First-principles data

Formula & Symmetry & System & Functional & Remark & Enthalpy of formation [eV/atom] \\
\hline
beta-Y2Si2O7 & C2/m & - & MACE-MPA-0 (machine-learned potential) & - & -3.40 \\
AgGeSeS2 & C2/m & two-dimensional crystal, 1 layer & DFT-LDA & - & -0.18 \\
Sn6Te2Se3 & C2 & - & AM05 & doubtful: it includes the strain energy of another functional's geometry & -0.24 \\
CrFeCo4 & P-1 & - & DFT (PBEsol) & doubtful & 0.01 \\
Hf3Ti2In3 & P63/mcm & - & r2SCAN meta-GGA & - & -0.22 \\
LaIrNi2 & R3m & - & r2SCAN meta-GGA & - & -0.38 \\
Ti6Nb3Fe2Co & Cmmm & - & r2SCAN meta-GGA & doubtful & -0.11 \\
Cr4Fe & C2/m & - & DFT-LDA & doubtful: it includes the strain energy of another functional's geometry & 0.04 \\
TaTi2Sn2Se10 & C2/m & - & r2SCAN+D3(BJ) & - & -0.84 \\
Ba2GaSe & Cmcm & - & SG4 & doubtful: it includes the strain energy of another functional's geometry & -1.15 \\
Y4Sb3Bi & Pm-3m & - & r2SCAN meta-GGA & - & -1.34 \\
TaNi2P2 & P-3m1 & - & TM & doubtful: it includes the strain energy of another functional's geometry & -0.65 \\
GaAl3N3Sb & P3m1 & sheet, 1 layer & HSE06 hybrid DFT & doubtful: it includes the strain energy of another functional's geometry & -0.93 \\
Ba2Sr4Te5S & P-1 & - & DFT (PBEsol) & - & -1.80 \\
Zn2Sn2PBi2Sb & P1 & - & PET-OMAD-S (machine-learned potential) & - & 0.02 \\
CoPtNiSi3 & R3m & - & PET-OMat-S (machine-learned potential) & - & -0.36 \\
K2HgGeSe4 & I-42m & - & PET-OMat-S+D3(BJ) (machine-learned potential) & - & -0.72 \\
TaV3Mn2Os2 & I4mm & - & MACE-MPA-0 (machine-learned potential) & - & -0.29 \\
Mn6Rh5Pd & Cmmm & - & r2SCAN meta-GGA & - & -0.45 \\
ScTiNi2 & P4/mmm & - & DFT (PBEsol) & - & -0.44 \\
Ba4Pt8AsP3 & C222 & - & r2SCAN+D3(BJ) & - & -0.96 \\
Cd2Hg3S2Te3 & R3m & - & HSE06 hybrid DFT & doubtful: it includes the strain energy of another functional's geometry & -0.38 \\
U2N2Te & I4/mmm & - & DFT (PBEsol) & - & -1.31 \\
ScBiS3 & P21/m & - & PET-OMat-S (machine-learned potential) & - & -1.11 \\